Relaxed structures from a DFT study of the gas-phase oxidative addition CuI + H2O → CuH(OH)I

They can include metastable forms and fragments. Learned potentials proposed many of the starting structures.

A free molecule (1 Cu, 2 H, 1 I and 1 O atoms, triplet), relaxed in ωB97X-D3(BJ):
5
pbc="F F F"
Cu -0.083 0.297 -0.18
H -1.081 1.004 -1.27
I -2.264 -0.602 0.393
O 1.526 0.095 0.526
H 1.902 -0.793 0.532

The reactants' complex (1 Cu, 2 H, 1 I and 1 O atoms, singlet), relaxed in ωB97X-D3(BJ):
5
pbc="F F F"
Cu -0.222 0.81 -0.336
I -0.572 2.754 -1.64
O 0.095 -0.847 0.722
H 1.022 -1.07 0.877
H -0.324 -1.647 0.377
